Within transition-state theory on optB88-vdW//r2SCAN+rVV10, (tert-butyl)(dimethylamino)dimethylsilane adsorbed on bare (0001) face of ruthenium (1.01 nm² cell, gas at 10 Pa) (remark: not checked against measurements) is found to have a log10 θeq of the intact molecule at 250 °C, neglecting reactions of -5.9. Within transition-state theory on optB88-vdW//r2SCAN+rVV10, MoCl5 adsorbed on a full inhibitor layer of CF3COOH (bound by CF3COOH → C2OF3* + O* + ½ H2; 3.4 per nm²), less one molecule per cell, on bare (110) face of tungsten (1.48 nm² cell, gas at 10 Pa) (remark: not checked against measurements; with estimated vibrations) is found to have a log10 θeq of the intact molecule at 400 °C, neglecting reactions of 0.0. Within transition-state theory on optB88-vdW//r2SCAN+rVV10, H2O adsorbed on a full inhibitor layer of acetylacetone (enol) (bound by Hacac + OH* → C5H7O2* + H2O; 3.3 per nm²) on a-HfO₂ (6.7 OH/nm²) (1.19 nm² cell, gas at 10 Pa) (remark: r2SCAN+rVV10 missed its lab check on layers' densities and losses; one patch of a glass that a learned potential made) is found to have a log10 θeq of the intact molecule at 250 °C, neglecting reactions of -3.8. Within transition-state theory on HSE06-D3(BJ)//r2SCAN+rVV10, tricarbonyl(trimethylenemethane)ruthenium adsorbed on a full inhibitor layer of HCOOH (bound by HCOOH + OH* → CHO2* + H2O; 1.4 per nm²), less one molecule per cell, on methylated amorphous SiO2 (a model of SiOCH), with 2.8 Si-CH3 and 1.4 OH per nm² (1.45 nm² cell, gas at 10 Pa) (remark: not checked against measurements; one patch of a glass that a learned potential made; the slab may have a lower form; with estimated vibrations) is found to have a log10 θeq of the intact molecule at 250 °C, neglecting reactions of -8.8. Within transition-state theory on ωB97M-V//r2SCAN+rVV10, trimethylindium adsorbed on a-Al₂O₃ (7.2 OH/nm²) (1.11 nm² cell, gas at 10 Pa) (remark: not checked against measurements; includes a surface proton's move; one patch of a glass that a learned potential made; the slab has a lower form) is found to have a log10 θeq of the intact molecule at 250 °C, neglecting reactions of -1.9. Within transition-state theory on ωB97M-V//r2SCAN+rVV10, H2 adsorbed on amorphous Si3N4 with 4.3 NH2 and 4.3 NH per nm², carrying the product of N-H* + Mo(NMe2)4 → N-Mo(NMe2)3* + HNMe2 (1.16 nm² cell, gas at 10 Pa) (remark: not checked against measurements; one patch of a glass that a learned potential made; the reference surface relaxed to a lower form; the slab has a lower form) is found to have a log10 θeq of the intact molecule at 250 °C, neglecting reactions of -12.2.